Computed values

DFT (PBEsol) gives a neutral magnesium vacancy defect in Mg2Pt9Sb (P4/mmm, no. 123) (24-atom cell) a density of states N(E) averaged over approximately E_F ± 0.4 eV of 0.685 states/eV per atom. PBEsol+DMFT gives BaNiSi (100) (P4/nmm, no. 129) (4.0 Å film) (remark: doubtful: the k-points may have missed a band edge, or a crossing of bands) a calculated band gap of 0.38 eV. PET-OMAD-S (machine-learned potential) gives ordered Ba0.5Sr0.5Cd1.5Hg0.5 (R3m, no. 160) a polycrystalline transverse sound velocity of 1.496 km/s and a θ_D from the mean sound velocity of 164.4 K. MGGAC predicts that a neutral O vacancy (6-fold site) in Ba3Er2O5Cl2 (I4/mmm) (24-atom cell) has a total spin moment per cell of 12 μB and a maximum site-projected spin moment of 2.972 μB.